[optB86b-vdW] Sn2Ge2AsO7 [Cm], two solute atoms far from each other (remark: doubtful: it includes the strain energy of another functional's geometry): E(pair) − E(isolated defects) = -1.298 eV
[PBEsol] IrBaO3 [C2/c], As replacing O (site 5 of 5), sublattice concentration 1/18: energy of substitution = 4.0 eV